DFT results

r2SCAN+rVV10 gives Sc(OH)2Cl in No. 11 an energy above hull (E_hull) of 3 meV atom⁻¹, a cohesive energy of 4.87 eV atom⁻¹ and a mass density of 3.06 g/cm³.
DFT (r2SCAN) predicts that Nb4NiRu5 in C2/m has a ΔHf of -0.3 eV atom⁻¹.
r2SCAN+U gives ZnNiMnO(PO4)2 in No. 62 an electron DOS effective mass of 2.6 m_e, a 300 K effective density of conduction-band states NC of 1e+20 cm⁻³, an energy separation to the next conduction band of the same spin of 0.00 eV, an energy separation to the opposite-spin conduction band minimum of 1.19 eV, a valence-band hole effective mass of 7.9 m_e and a hole DOS effective mass of 6.0 m_e.
DFT (r2SCAN) predicts that Mg3Ni2Ga3 in No. 63 has a color coordinate L* of 82, a CIELAB red-green coordinate a* of 4, a b* value of 7 and a C*ab of 8.